DFT results

With HSE06 hybrid DFT, we obtain for interstitial C near the interface of Al2O3 on 4H-SiC(0001) (4.4 Å into the 4H-SiC from interface 1, the Si face, (0001), of 4H-SiC against Al2O3, bonded to 1 C + 2 Si at charge +2, bonded to 1 C + 3 Si at charge -2) (remark: one site in one model; this method missed its lab check) an ε_vert(-1 → -2) − E_VBM of 4H-SiC of 3.27 eV, a lattice relaxation energy following the vertical -1 → -2 transition of 0.48 eV, an ε_vert(-2 → -1) − E_VBM of 4H-SiC of 2.24 eV, a lattice relaxation energy following the vertical -2 → -1 transition of 0.54 eV and a configuration coordinate displacement ΔQ for the -1/-2 transition of 1.4 amu^½ Å.

Calculations on the band of the antisymmetric N-C stretch of CH3 bonded to N (3 modes per cell) at the reacting site after the step O-H* + Hf(NMe2)4 → O-Hf(NMe2)3* + HNMe2 on OH/NH-terminated β-Si3N4(0001) (6.0 OH nm⁻², 6.0 NH nm⁻²) (slab model with a cell area of 1.5 nm²) with DFT (PBEsol) (remark: such values missed their lab check in r2SCAN+rVV10; the product may have lower forms) yield an intensity-weighted average harmonic wavenumber of 1177 cm^-1.

With r²SCAN + spin-orbit coupling, we obtain for orthorhombic LiIr3 (Imm2) (remark: not checked against measurements) an aa component of the squared intraband plasma frequency, (ħω_p,aa)² of 51.9 eV², a squared Drude plasma frequency (ħω_p)² along b of 19.1 eV² and a square of the intraband plasma energy along the c axis of 25.0 eV².

Calculations on an O atom (bonded to 1 In and 2 Zn at 1.89 to 2.07 Å) in amorphous In-Ga-Zn oxide (In:Ga:Zn = 2:1:3) (defect-free, quenched sample 5) with r²SCAN with semicore states (remark: such values missed their lab check; a learned potential made the glass) yield a ¹⁷O quadrupolar coupling constant C_Q of 4.08 MHz.

Calculations on a carbon interstitial (C_i) in germanium (Ge) (at the measured lattice, charge +1, spin 1/2, about C2v symmetry, nucleus: Ge with 4 Ge at 2.44 to 2.45 Å, 7.31 Å from the atom with the most spin, mean of 4 alike) with HSE06 hybrid DFT yield a N↑ − N↓ in the atom's Voronoi cell of 0.004 electrons and a p-projected spin magnetization within the atom's PAW sphere of 0.002 electrons.

With r2SCAN meta-GGA, we obtain for the MnP-type NiSi (101) twin boundary with Mn in place of Ni (solute coverage of 1.98 nm⁻²) (remark: a lower structure may exist; the solute's site lies off the boundary plane) a minimum Mn–Si separation of 2.38 Å, a minimum Mn–Ni separation of 2.56 Å, a Bader charge of the Mn solute of 0.63 e, a solute-induced expansion normal to the boundary (relative to the clean boundary) of 0.12 Å and a magnetic moment of the Mn solute of 3.35 μB.

With DD-r²SCAN, we obtain for an aluminum substitutional on silicon (Al_Si) in tetragonal zirconium silicate (ZrSiO4) (I41/amd) (total magnetic moment 1 μB for q = 0 and 0 μB for q = -1) (remark: the same atoms are lower as another defect) an acceptor ionization energy (−/0) of 1.34 eV and a (−/0) CTL below the CBM of 6.34 eV.

Calculations on the reaction Hf-O + H2 → Hf-H + H-O of one molecule with one Hf-O bond in amorphous Hf2Si2O5N2 (at one 2.11 Å bond picked for a low product, with the attacked Hf bonded to 4 O and 2 N, and the leaving O to 3 Hf at angles of 91° and 122° to the bond) with r²SCAN on r²SCAN+rVV10 geometries (remark: not checked against measurements; a learned potential made the glass; the search is unsure in glasses with a metal) yield an initial-state energy (molecule next to the bond) referenced to the free gas and the bare glass of 0.95 eV.

Calculations on a Zn atom (bonded to 4 O at 1.95 to 2.05 Å) in amorphous Ga-Zn oxide (Ga:Zn = 1:2) (defect-free, quenched sample 4) with LAK on r²SCAN geometries (remark: such values missed their lab check; a learned potential made the glass) yield a ⁶⁷Zn quadrupolar coupling constant C_Q of 25.4 MHz.

With r2SCAN meta-GGA, we obtain for Ni substituted for Ru at the metastable coincidence heterointerface between (110)-oriented RuAl and O-terminated (0001)-oriented α-quartz SiO2 (most compressed Ru site substituted (one solute per 1.26 nm²), 10:6 commensurate cells, misorientation 0°, SiO2 strains 1.1% and -1%) (remark: not checked against measurements; an idealized interface, with no sites tried inside the SiO2; the partner has distorted; the clean interface may be only metastable; the host has moments that may be an artifact; the interface was relaxed in a higher electronic state) a solute segregation energy, referenced to a substitutional site in bulk RuAl (negative values favour segregation) of 0.45 eV.

With HSE06 on r²SCAN geometries, we obtain for a Zn atom (bonded to 4 O; 3.71 Å from the defect) at an O vacancy (charge +2; the missing O was bonded to 1 In and 3 Zn; nearest metals Zn at 2.2 Å, In at 2.3 Å, Zn at 2.3 Å, Zn at 2.5 Å and Zn at 3.3 Å) in amorphous indium-zinc oxide (1:5 In:Zn) (remark: such values missed their lab check; a learned potential made the glass) a ⁶⁷Zn quadrupolar coupling constant C_Q of 11.2 MHz.

With PBEsol on r²SCAN geometries, we obtain for V_Mo migration in cubic trimolybdenum silicide (Mo3Si) (Pm-3n) (self-diffusion, chemical potentials bounded by the elemental phases or spontaneous vacancy formation, competing compounds not considered) (remark: the same calculation in r2SCAN missed its lab check; an upper bound; diffusion in real samples may be far faster) an activation energy of diffusion with equilibrium vacancies, Mo-rich of 5.53 eV and an activation energy of diffusion with equilibrium vacancies, Si-rich of 5.03 eV.

With HSE06 on r²SCAN geometries, we obtain for an O atom (of a hydroxyl; neighbours In at 2.18 Å (which has 6 O), In at 2.20 Å (6 O), In at 2.24 Å (6 O); H at 1.022 Å; 1.02 Å from the defect) at interstitial H (charge +1; as a hydroxyl; nearest metals In at 2.4 Å, In at 2.4 Å, In at 2.8 Å, In at 2.9 Å and In at 2.9 Å) in amorphous indium-gallium oxide (3:1 In:Ga) (remark: such values missed their lab check; a learned potential made the glass; the sign means little, as η is near 1) a ¹⁷O quadrupolar coupling constant C_Q of -3.56 MHz and an asymmetry parameter η of the electric field gradient tensor of 0.93.

With HSE06 on r²SCAN geometries, we obtain for an O atom (neighbours Ga at 1.82 Å (which has 3 O), Zn at 2.06 Å (5 O), In at 2.10 Å (5 O); 3.1 Å from the defect) at an O vacancy holding one H (charge 0; as H on metal; the missing O was bonded to 1 In, 2 Ga and 1 Zn; nearest metals Zn at 1.7 Å, Ga at 1.9 Å, Ga at 2.3 Å, In at 2.7 Å and Ga at 3.2 Å) in amorphous phase of In-Ga-Zn-O with 1:3:6 cation stoichiometry (remark: not checked against measurements; a learned potential made the glass; it may ionize in a larger cell; this form is never the stable one in HSE06) an A_iso(¹⁷O) of -75.2 MHz, a smallest-magnitude principal value of the ¹⁷O hyperfine tensor of -64.7 MHz, a principal ¹⁷O HFCC (middle in magnitude) of -65.4 MHz and a largest-magnitude principal value of the ¹⁷O hyperfine tensor of -95.4 MHz.

Calculations on the first intermediate in the aqueous cleavage of the Si-Ge bond of SiH2(GeH3)-GeH3 (a cluster model of SiGe) by F⁻ (6 further explicit waters, etchant at 1 mol/L, associative path; at this point: adduct) with ωB97M-V/SMD//B3LYP-D4 yield a WBI(Si–Ge_leaving) of 0.96, a net atomic charge of the silicon centre from intrinsic atomic orbitals of 0.55 e, an intrinsic atomic orbital (IAO) charge of the departing germanium of 0.18 e and a Wiberg index of the Si–F bond just formed of 0.27.

Calculations on In-deficient site (V_In) with 2 H added, close to the a-HfO2/a-In2O3 interface (d_int = 3.0 Å (in a-In2O3, from interface #1)) with HISS (remark: one site in one model; a metastable level in HSE06; the glass itself may hold the carrier; includes a wider rearrangement of the stack; the same calculation in HSE06 missed its lab check) yield a defect level (+3/+2) above E_V of a-In2O3 of 2.12 eV and a defect level (+2/+1) above E_V of a-In2O3 of 0.33 eV.

Calculations on a near-interfacial O vacancy in the am-Al2O3/SnO(001) heterostructure (within a-Al2O3, 2.6 Å beyond interface 2, first shell of 3 Al) with HSE06+D3(BJ) (remark: one site in one model; this method missed its lab check) yield an isotropic 27Al hyperfine parameter at the most spin-polarized atom in charge state +1 of 662.2 MHz.

Calculations on an O atom (bonded to 4 Hf at 2.02 to 2.19 Å; 1.9 Å from the defect's centre; 1.6 Å into the amorphous HfO2 from the interface) at an O vacancy (charge +2; 0.5 Å into the amorphous HfO2 from the interface) in a stack of a-HfO2/a-Al2O3 stack with PBEsol ΔSCF on HSE06 geometries (remark: atoms' shifts narrowly missed their lab check; one small model of the interface; includes a wider rearrangement of the stack; atoms move off their sites) yield a core-level shift (CLS) of O 1s from its mean binding energy inside the pristine (defect-free) amorphous HfO2 of 1.13 eV, a ΔE_init(O 1s) relative to the mean binding energy inside defect-free a-HfO2 of 0.87 eV and a total minus initial-state O 1s BE shift, both measured from the mean line inside the amorphous HfO2 with the defect absent of 0.26 eV.

Calculations on the reaction Ru(cymene)(tmm)* → Ru(cyclo[C(C(CH3)2)CHCHC(CH3)CHCH])(tmm)* + H* on Ru(0001) precovered with 3.8 NH per nm² (1.59 nm² cell, cymene: p-cymene, tmm: trimethylenemethane) with rev-vdW-DF2 yield a transition-state C–H bond length for the bond being broken of 1.45 Å, a magnitude of the imaginary frequency at the transition state in the rigid-slab approximation of 815 cm^-1, a net charge on the adsorbate at the saddle point (Bader partitioning) of -0.29 e and a zero-point energy correction to the forward activation energy of -0.14 eV.

Calculations on CH2CHCH2 adlayer on the Al-terminated Ni2Al3 (10-11) facet (periodic surface cell of 1.21 square nanometres) with r²SCAN+rVV10//rev-vdW-DF2 (remark: not checked against measurements) yield an integral formation energy per adsorbate at 0.8 nm⁻², CH4(g)/H2(g) references of 1.92 eV, an integral formation energy per adsorbate at 1.7 nm⁻², CH4(g)/H2(g) references of 2.01 eV, an integral formation energy per adsorbate at 2.5 nm⁻², CH4(g)/H2(g) references of 2.08 eV, an integral formation energy per adsorbate at 3.3 nm⁻², CH4(g)/H2(g) references of 2.27 eV, an integral formation energy per adsorbate at 4.1 nm⁻², CH4(g)/H2(g) references of 2.48 eV and an integral formation energy per adsorbate at 5.0 nm⁻², CH4(g)/H2(g) references of 2.69 eV.

With r²SCAN with semicore states, we obtain for an O atom (bonded to 3 In and 1 Zn at 1.98 to 2.21 Å) in amorphous phase of In-Ga-Zn-O with 1:3:2 cation stoichiometry (pristine structure from quench run 6) (remark: such values missed their lab check; a learned potential made the glass; the sign means little, as η is near 1) a ¹⁷O quadrupolar coupling constant C_Q of 2.21 MHz.

With r2SCAN meta-GGA, we obtain for an O atom (bonded to 2 In, 1 Ga and 1 Zn; 3.42 Å from the defect) at an O vacancy holding one H (charge -1; as H on metal; the missing O was bonded to 3 In and 1 Zn; nearest metals In at 1.8 Å, In at 2.2 Å, Zn at 2.2 Å, In at 2.3 Å and Zn at 3.7 Å) in amorphous phase of In-Ga-Zn-O with 2:1:2 cation stoichiometry (remark: such values missed their lab check; a learned potential made the glass; it may ionize in a larger cell; metals trap two of the electrons, and in HSE06 such forms are almost never as stable as charge +1) a ¹⁷O quadrupolar coupling constant C_Q of -2.24 MHz and an asymmetry parameter η of the electric field gradient tensor of 0.18.

Calculations on the second transition state in the aqueous cleavage of the Si-O bond of SiF-O at a corner of the cube Si8O12, whose other corners bear H (a cluster model of SiO2) by OH⁻ (3 further explicit waters, etchant at 1 mol/L, associative path; at this point: Si-O breaks) with B3LYP-D4/C-PCM yield a length of the Si–O bond to the leaving group of 2.350 Å and an abs(ν_imag) of 179 cm^-1.

Calculations on random substitution of iridium by argon in cubic iridium (Ir) (Fm-3m) (2.9 defects per 100 lattice sites) with r²SCAN on PBEsol geometries yield a DOS at E_F of 0.87 states/(eV atom).